With N12, we obtain for Al substituting for Sn in SnGe2 in I41/amd (1 in 10) (remark: doubtful: it includes the strain energy of another functional's geometry) a substitution energy E_sub of 0.39 eV.
With DFT (PBEsol), we obtain for B substituting for N (site 1 of 6) in Hf3Zr4CN6 in P1 (1 in 12) a substitution energy E_sub of 2.25 eV.
Calculations on Al at the Mg position (Al_Mg) in CaMgCu in Pbcm (1 in every 8 substituted) with DFT (r2SCAN) yield a substitution energy E_sub of -0.53 eV.
Calculations on Si substituting for C (site 2 of 3) in HfTi3Mo4C8 in P-1 (1 in 24) with r2SCAN+SOC (remark: doubtful: it includes the strain energy of another functional's geometry) yield a substitution energy E_sub of 2.96 eV.